With SOGGA, we obtain for a sheet of Sn2ZnO3 (Pmmn) (1 layer) (remark: doubtful: it includes the strain energy of another functional's geometry) a formation energy of -1.19 eV per atom.
Calculations on LaNi$_2$Ga (R$\bar{3}$m) with GGA-PBEsol yield a formation energy of -0.51 eV per atom.
With GGA-PBEsol, we obtain for Ba$_4$Mg$_4$Al$_3$Ga (I4mm) a formation energy of -0.19 eV per atom.
With r²SCAN+rVV10, we obtain for eulytine (Bi$_4$Si$_3$O$_{12}$) a formation energy of -2.23 eV per atom.
With PET-MAD-S 1.6 (machine-learned potential), we obtain for Y$_5$ScRh$_3$Pd$_3$ (Imm2) a formation energy of -0.92 eV per atom.
With PET-MAD-S 1.6 (machine-learned potential), we obtain for Ag$_3$Cu$_2$Al$_3$ (R3m) a formation energy of 0.04 eV per atom.
With r²SCAN+rVV10, we obtain for orthorhombic CaGe$_2$O$_5$ (remark: doubtful: it includes the strain energy of another functional's geometry) a formation energy of -2.38 eV per atom.
Calculations on Ta$_3$Al$_2$C (P4$_1$32) with N12 yield a formation energy of -0.53 eV per atom.
Calculations on Pt4S3Se5 (Pm) with r²SCAN+D3(BJ) yield a formation energy of -0.47 eV per atom.
With DFT-LDA, we obtain for BaH$_4$O$_2$Br$_2$ (C2/c) (remark: doubtful: it includes the strain energy of another functional's geometry) a formation energy of -1.70 eV per atom. Experimentally, it has a formation enthalpy of -1365.2 kJ/mol, or -1.5721 eV/atom (298 K).
Calculations on Mg$_2$Zn$_3$O$_5$ (C2) with MACE-MPA-0+D3(BJ) (machine-learned potential) yield a formation energy of -2.08 eV per atom.
Calculations on coldwellite (Pd$_3$Ag$_2$S) with r²SCAN yield a formation energy of -0.24 eV per atom.
Calculations on NP-LaPdSn with optB88-vdW (remark: doubtful: it includes the strain energy of another functional's geometry) yield a formation energy of -0.90 eV per atom.
With r²SCAN, we obtain for ErH3O3 (P63/m) (remark: not the ground state) a formation energy of -2.11 eV per atom. As measured, it has a formation enthalpy of -340.5 kcal/mol, or -2.109 eV/atom (298 K).
Calculations on Mg$_2$Pb$_3$Se$_3$Te$_2$ (Imm2) with PET-OMat-S (machine-learned potential) yield a formation energy of -0.66 eV per atom.
With DFT-LDA, we obtain for Pd$_8$In (I4/mmm) (remark: doubtful: it includes the strain energy of another functional's geometry) a formation energy of -0.19 eV per atom.